Computed values

compound	system	theory	remark	result
amorphous InGaZnO4 of low density (5.53 g/cm³)	O atom (bonded to 2 In, 1 Ga and 1 Zn at 1.87 to 2.43 Å), defect-free, quenched sample 4	r2SCAN with semicore states	such values missed their lab check; a learned potential made the glass	quadrupole coupling C_Q of ¹⁷O -2.72 MHz
amorphous phase of In-Ga-Zn-O with 4:1:1 cation stoichiometry	O atom (bonded to 2 In, 1 Ga and 1 Zn; 3.73 Å from the defect) at an O vacancy (charge 0; the missing O was bonded to 4 In; nearest metals In at 1.7 Å, In at 1.9 Å, In at 2.4 Å, In at 2.7 Å and In at 3.5 Å)	DFT (r2SCAN)	such values missed their lab check; a learned potential made the glass	quadrupole coupling C_Q of ¹⁷O -1.36 MHz; field-gradient asymmetry η 0.16